Relaxed structures from a DFT study of the aqueous equilibrium [Ru(C3H4N2)(H2O)5]²⁺ + C3H4N2 ⇌ [Ru(C3H4N2)2(H2O)4]²⁺ + H2O; ligand, in any protonation state: pyrazole

They can include metastable forms and fragments. Learned potentials proposed many of the starting structures.

A dissolved species (6 C, 16 H, 4 N, 4 O and 1 Ru atoms, charge +2, singlet), relaxed in B3LYP-D4 in a continuum of water:
31
pbc="F F F"
Ru -1.007 0.178 0.13
C 1.004 -0.944 -3.357
C 2.003 -0.125 -2.853
C 1.496 0.365 -1.633
N 0.267 -0.126 -1.413
N -0.014 -0.917 -2.467
H 0.935 -1.537 -4.267
H 2.969 0.091 -3.303
H 1.951 1.037 -0.91
C 2.304 -0.938 2.411
C 2.059 0.257 3.074
C 0.933 0.808 2.431
N 0.522 -0.001 1.444
N 1.364 -1.052 1.446
H 3.062 -1.706 2.548
H 2.617 0.675 3.908
H 0.405 1.739 2.627
O -2.668 0.322 -1.269
O -1.376 -1.924 0.279
O -2.384 0.471 1.79
O -0.703 2.287 0.031
H -0.908 -1.401 -2.518
H 1.238 -1.805 0.773
H -2.551 0.994 -1.96
H -3.52 0.532 -0.853
H -1.966 -2.259 -0.418
H -1.81 -2.166 1.114
H -2.076 1.118 2.446
H -3.267 0.78 1.526
H 0.23 2.557 -0.001
H -1.108 2.689 -0.756

A dissolved species (6 C, 16 H, 4 N, 4 O and 1 Ru atoms, charge +2, singlet), relaxed in B3LYP-D4 in a continuum of water:
31
pbc="F F F"
Ru 0.281 0.982 -0.013
C 0.267 -2.276 -2.611
C 1.626 -2.32 -2.336
C 1.856 -1.25 -1.449
N 0.709 -0.601 -1.203
N -0.242 -1.236 -1.913
H -0.371 -2.892 -3.242
H 2.355 -3.027 -2.723
H 2.78 -0.923 -0.977
C -2.273 -0.714 2.817
C -1.626 -1.894 2.479
C -0.688 -1.53 1.493
N -0.763 -0.213 1.249
N -1.729 0.264 2.058
H -3.066 -0.494 3.528
H -1.806 -2.885 2.886
H 0.027 -2.145 0.953
O 1.456 2.27 -1.312
O -1.482 1.32 -1.182
O 2.027 0.695 1.177
O -0.221 2.686 1.253
H -1.198 -0.884 -1.895
H -1.925 1.264 2.069
H 1.458 2.006 -2.246
H 1.176 3.201 -1.311
H -2.273 1.544 -0.664
H -1.389 2.037 -1.831
H 2.084 -0.19 1.577
H 2.855 0.8 0.679
H 0.454 2.889 1.922
H -0.358 3.517 0.768

A dissolved species (6 C, 16 H, 4 N, 4 O and 1 Ru atoms, charge +2, singlet), relaxed in B3LYP-D4 in a continuum of water:
31
pbc="F F F"
Ru -0.12 0.97 -0.239
C 0.511 -0.664 3.555
C -0.36 -1.645 3.101
C -0.702 -1.256 1.791
N -0.079 -0.112 1.471
N 0.653 0.23 2.55
H 1.035 -0.532 4.499
H -0.702 -2.524 3.642
H -1.356 -1.739 1.07
C 0.908 -2.684 -1.969
C -0.196 -2.439 -2.774
C -0.704 -1.201 -2.334
N 0.045 -0.726 -1.328
N 1.015 -1.637 -1.12
H 1.616 -3.509 -1.932
H -0.585 -3.069 -3.57
H -1.565 -0.636 -2.685
O 2.012 1.148 -0.195
O -0.249 2.806 0.925
O -0.236 2.148 -2.066
O -2.247 0.791 -0.282
H -0.977 2.815 1.568
H -2.641 1.195 -1.073
H 0.31 2.951 -2.056
H 2.321 1.862 0.387
H 1.713 -1.481 -0.395
H 0.031 1.671 -2.87
H -2.679 1.231 0.469
H -0.376 3.606 0.39
H 2.392 1.349 -1.067
H 1.214 1.08 2.539

A dissolved species with 12 outer waters (6 C, 40 H, 4 N, 16 O and 1 Ru atoms, charge +2, singlet), relaxed in B3LYP-D4 in a continuum of water:
67
pbc="F F F"
Ru 0.77 -0.22 0.411
C 0.746 -3.41 -2.301
C 2.11 -3.15 -2.362
C 2.311 -2.067 -1.484
N 1.145 -1.693 -0.935
N 0.208 -2.521 -1.438
H 0.124 -4.151 -2.798
H 2.858 -3.669 -2.955
H 3.227 -1.539 -1.233
C -1.485 -2.546 3.067
C -0.517 -3.5 2.785
C 0.375 -2.863 1.9
N -0.03 -1.605 1.661
N -1.161 -1.432 2.373
H -2.368 -2.57 3.701
H -0.459 -4.517 3.165
H 1.273 -3.246 1.424
O 1.602 1.274 -0.944
O -1.122 0.192 -0.467
O 2.702 -0.584 1.289
O 0.419 1.408 1.84
H -0.784 -2.437 -1.158
H -1.638 -0.516 2.399
H 1.534 0.989 -1.888
H 1.085 2.108 -0.839
H -1.57 1.008 -0.129
H -1.047 0.36 -1.441
H 2.748 -0.13 2.161
H 3.402 -0.161 0.742
H 1.125 1.419 2.527
H 0.445 2.266 1.359
O -2.533 2.416 0.198
H -2.667 2.099 1.121
H -3.297 2.093 -0.341
O -2.55 -2.141 -0.685
H -2.968 -1.874 -1.53
H -2.18 -1.287 -0.371
O 0.052 3.331 -0.083
H 0.159 4.292 -0.134
H -0.917 3.152 -0.092
O 4.366 0.814 -3.355
H 4.455 0.86 -2.376
H 4.721 1.655 -3.681
O -3.403 -0.669 -2.945
H -2.542 -0.261 -3.186
H -3.837 -0.888 -3.784
O 1.689 0.355 -3.556
H 1.691 -0.615 -3.511
H 2.651 0.596 -3.594
O -4.506 1.406 -1.428
H -4.165 0.65 -1.963
H -5.263 1.047 -0.941
O 2.456 0.914 3.595
H 2.22 0.481 4.431
H 3.147 1.556 3.823
O -3.088 1.932 5.158
H -3.124 2.89 5.305
H -2.528 1.598 5.878
O -2.218 1.228 2.629
H -1.262 1.44 2.538
H -2.483 1.497 3.539
O -1.035 0.772 -3.121
H -1.272 1.706 -3.232
H -0.101 0.704 -3.412
O 4.235 0.893 -0.537
H 3.32 1.247 -0.657
H 4.747 1.613 -0.137
